DFT results

Task: estimate the r2SCAN+D3(BJ) result for CsRb3P2Br10 (Pmm2) (at 1 GPa) (remark: doubtful).
Answer: electron effective mass 0.56 m_e

Q: What does HISS give for KRb3Li4Te4 (I4mm)?
A: The electron effective mass is 0.26 m_e.

Task: estimate the r2SCAN+rVV10 result for cubic KMnCl3 (-3% biaxial strain in the (111) plane, other dimensions held) (remark: doubtful).
Answer: electron effective mass 4.83 m_e

Q: What does r2SCAN give for RbLiPtF6 (P312) (remark: doubtful)?
A: The electron effective mass is 7.59 m_e.

Q: What does r2SCAN give for RbLi2BiCl6 (R-3)?
A: The electron effective mass is 1.10 m_e.

Q: What does HLE16 give for CdHgZn4Te6 (P3m1)?
A: The electron effective mass is 0.13 m_e.

Task: estimate the r2SCAN result for GaAl4B3As8 (Cm).
Answer: electron effective mass 0.16 m_e

Task: estimate the WC result for SiP2O7 (P63/m) (-1% biaxial strain in the (0001) plane).
Answer: electron effective mass 0.68 m_e

Task: estimate the r2SCAN result for Zn2OCl2 (Fddd) (+1% uniaxial strain along [001]).
Answer: electron effective mass 0.32 m_e

Q: What does rVV10 give for C6H6N4O2 (P-1) (-2% biaxial strain in the (100) plane) (remark: doubtful)?
A: The electron effective mass is 3.46 m_e.

Q: What does r2SCAN give for Cs2SeCl2Br4 (I4/mmm)?
A: The electron effective mass is 0.51 m_e.

Task: estimate the MVS result for LiCdAlTe3 (Cm).
Answer: electron effective mass 0.36 m_e

Task: estimate the revTPSS result for spinel Y2CdS4.
Answer: electron effective mass 0.23 m_e

Task: estimate the PBEsol result for Al7P6Sb (Cm) (remark: doubtful).
Answer: electron effective mass 0.32 m_e

Task: estimate the r2SCAN result for Bi3SbV4O16 (P2).
Answer: electron effective mass 1.54 m_e

Task: estimate the HSE06 result for KLiTlAs (R3m) (remark: doubtful).
Answer: electron effective mass 0.31 m_e

Q: What does HLE16 give for Mg2Pb5S5Se2 (Cm)?
A: The electron effective mass is 0.37 m_e.

Q: What does PBEsol give for YBiO2Se (Cmcm) (+2.4% biaxial strain in the (100) plane, other dimensions held)?
A: The electron effective mass is 0.60 m_e.

Q: What does PBEsol give for MgCd5Se2Te4 (P3m1)?
A: The electron effective mass is 0.07 m_e.

Task: estimate the rev-vdW-DF2 result for BiSe2 (C2/m) (remark: doubtful).
Answer: electron effective mass 0.20 m_e

Q: What does revTPSS give for Sc6WO12 (R-3) (+2% uniaxial strain along [1-100]) (remark: doubtful)?
A: The electron effective mass is 4.10 m_e.

Task: estimate the SCAN+rVV10 result for C2N4O4S3 (C2/c) (at 1.5 GPa).
Answer: electron effective mass 2.96 m_e

Task: estimate the rev-vdW-DF2 result for Sn3S5Te (P31m).
Answer: electron effective mass 0.35 m_e

Task: estimate the PBEsol result for CdP2 (Pna21) (-1% biaxial strain in the (100) plane).
Answer: electron effective mass 0.49 m_e